Compound, Space group, Case, Method, Density of states within about 0.2 eV of the Fermi energy [states/eV per atom]
rhenium oxide ReO3, "P6/mmm, no. 191", "(10-10) slab, 6.2 Å thick", DFT-r2SCAN, 0.272
titanium niobium carbide Ti3Nb2C4, "C2/m, no. 12", "(0 0 1) slab, 13.1 Å thick", DFT-PBEsol, 0.531
hexagonal MgB2, -, "(10-11) slab, 8.5 Å thick", DFT (LDA), 0.262
Sr-Mg-La compound Sr4Mg5La, "P4/mmm, no. 123", -, DFT-HSE06, 0.823
Sc-Zr compound Sc4Zr5, "I4/mmm, no. 139", "(1 1 0) slab, 13.5 Å thick", HISS, 0.855
Pd-Al compound Pd5Al2, "C2/c, no. 15", "(0 0 1) slab, 7.1 Å thick", DFT-PBEsol, 0.387
Zr4NiBi2, I4/mcm, "(101) surface, 6.9 Å film", DFT-PBEsol, 1.149
barium strontium platinum silicide BaSrPtSi, "R3m, no. 160", "(11-20) slab, 6.4 Å thick", DFT-HSE06, 0.756
Sr-Ag-Bi compound SrAg2Bi2, "P4/nmm, no. 129", -, DFT-HSE06, 0.234
zirconium niobium aluminum carbide ZrNbAlC, "P-6m2, no. 187", "(11-20) slab, 4.8 Å thick", r2SCAN+rVV10, 0.575
Pd-Au-In compound PdAu3In, "Cmcm, no. 63", "(0 0 1) slab, 7.9 Å thick", DFT-r2SCAN, 0.323
Ti3VC2Sb2, "P3m1, no. 156", "(11-20) slab, 6.4 Å thick", DFT (LDA), 0.630